First-principles data

formula & space group & system & measured & method & result \\
\hline
tetragonal YPd₂O₄ & I4₁/a & - & - & r2SCAN & phonon-limited resistivity at 300 K 33 μΩ cm \\
monoclinic Sr₃Ga₂As₄ & C2/c & - & - & r2SCAN+rVV10 & lattice thermal conductivity along a at 300 K by the Boltzmann equation in r2SCAN 1.84 W/(m K); lattice thermal conductivity along b at 300 K by the Boltzmann equation in r2SCAN 2.00 W/(m K); lattice thermal conductivity along c at 300 K by the Boltzmann equation in r2SCAN 1.57 W/(m K); free path beyond which half of the heat is carried at 300 K by the Boltzmann equation in r2SCAN 32.5 nm; mean lattice thermal conductivity with one isotope of each element at 300 K by the Boltzmann equation in r2SCAN 1.81 W/(m K); share of the heat-carrying phonons' scattering that is by four-phonon collisions at 300 K by the Boltzmann equation in r2SCAN 7.8 % \\
rhombohedral gallium(II) sulfide (GaS) & R-3m & - & GaS (hexagonal, P63/mmc): electronic permittivity 5.3 (along c) & r2SCAN & electronic permittivity by r2SCAN 5.85 \\
MgZn3Te4 & I-42m & (103) surface & - & r2SCAN & surface energy 0.5 J/m2 \\